Computed values

V_O defect in amorphous In-Ga oxide, In/Ga = 2/1, 180-atom sample no. 8 by DD-PBE0 + transition-state theory with r²SCAN prefactors (remark: a learned potential made the glass; not checked against measurements) -> log10 of the pre-exponential factor of the diffusion coefficient in cm²/s, q = +2, from 100 to 400 °C -1.2
H_i in a-Ga-Zn-O (Ga:Zn = 5:1), 174-atom sample no. 5 by HISS + transition-state theory with r²SCAN prefactors (remark: a learned potential made the glass; the activation energy is too high, to judge by measurements) -> log10 of the pre-exponential factor of the diffusion coefficient in cm²/s, q = +1, from 100 to 400 °C -1.8
missing oxygen atom in amorphous In-Ga-Zn oxide with In, Ga and Zn in the atomic ratio 1:3:2, 168-atom sample no. 2 by HISS + transition-state theory with r²SCAN prefactors (remark: a learned potential made the glass; not checked against measurements) -> log10 of the pre-exponential factor of the diffusion coefficient in cm²/s, q = +2, from 100 to 400 °C -0.9
interstitial H in a non-crystalline In-Ga-Zn mixed oxide (In:Ga:Zn = 3:1:1 by moles of metal), 168-atom sample no. 2 by r²SCAN + transition-state theory (remark: a learned potential made the glass; the activation energy is too high, to judge by measurements) -> log10 of the pre-exponential factor of the diffusion coefficient in cm²/s, q = +1, from 100 to 400 °C -1.5